Computed values

Crystal, System, Functional, Remark, Ga-Cl distance at the transition state (a bond that the reaction forms) [Å], O-H distance at the transition state (a bond that the reaction forms) [Å], Cl-H distance at the transition state (a bond that the reaction breaks) [Å], O-Ga distance at the transition state (a bond that the reaction breaks) [Å]
GaN(10-10) with each topmost Ga capped by one OH and each topmost N by one H, "etch step *Ga + *OH + HCl(g) → *Ga-Cl + H2O(g) (HCl turning OH into H2O), cell area 0.99 nm²", r²SCAN+rVV10, the saddle covers only a later part of the step, 2.37, 0.97, 2.22, 2.49